Within r2SCAN+rVV10, Mg2Sc3Zr (space group P4/mmm) is found to have a calculated bandgap energy of 0.00 eV. In experiments on Al2S3 (P61), the band gap is 4.1 eV. Within DFT-HSE06, Al2S3 (aluminium sulphide) (space group R-3c) is found to have a calculated bandgap energy of 3.38 eV. Experiment gives Ca2Sb2O7 (Imma) a band gap of 3.6 eV (powder). weberite-type calcium pyroantimonate was studied in DD-r2SCANH with spin-orbit coupling, where its calculated bandgap energy equals 5.26 eV. Within r2SCAN+U, Cu6LuNaO8 (space group Pm-3) is found to have a calculated bandgap energy of 0.87 eV.